Calculated properties

We ran HSEsol+SOC on silver and found that its density of states within about 0.4 eV of the Fermi level is 0.227 states/eV per atom.

We ran PET-OMat-S (machine-learned potential) on ordered Ba0.5Sr0.5MgSi0.5Ge0.5 [Imm2] and found that its volume is 27.8 Å³/atom.

When Cd2HgS2Te [P3m1] is calculated with PBE0, the calculated band gap is 0.89 eV.

When LaFe2SiP [I4mm] is calculated with HSE06, the density of states within about 0.2 eV of the Fermi level is 0.383 states/eV per atom, the shear modulus (Hill average) is 100.5 GPa, the Young's modulus (Hill average) is 239.2 GPa, the elastic constant C11 is 326.8 GPa, the elastic constant C12 is 69.43 GPa and the elastic constant C13 is 77.08 GPa.

When ordered SbTeI0.75Cl0.25 [Cm] is calculated with evGW0@r²SCAN, the calculated band gap is 1.16 eV.

We ran r²SCAN+D3(BJ) on SiSbH [P3m1] and found that its volume is 23.1 Å³/atom.

We ran r²SCAN+D3(BJ) on NbRu7 [Fmm2] and found that its volume is 13.8 Å³/atom.

We ran PBEsol on the potassium sodium cadmium oxide KNaCdO2 [C2/m] (remark: doubtful) and found that its static dielectric constant is 10.3.